Mo thermal ALD on Mo(110) with a CpMoH(CO)3–CH3CH(CH3)OH pulse sequence, doses: 10 Pa for 2 s then 100 Pa for 10 s, with 5 s purges by a mean-field microkinetic model on rev-vdW-DF2 (worse than guessing on published processes) (remark: this model missed its lab check; the model has no sink for the precursor's carbon, so any that stays limits growth; no growth of Mo, with solid C favoured; that may be false, as this functional puts deposition too far uphill; not yet steady) → net Mo loading per cycle at T = 200 °C 0.00 atoms/nm²